Calculated properties

Formula  Space group  Method  Result
TiWB2  I41md  r2SCAN meta-GGA  density 10.27 g/cm³; energy above competing phases 29 meV/atom; cohesive energy 7.07 eV/atom; states at Fermi level 0.21 per eV per atom
Ga₂BeO₄  #227  DFT (PBE)  formation energy -1.97 eV per atom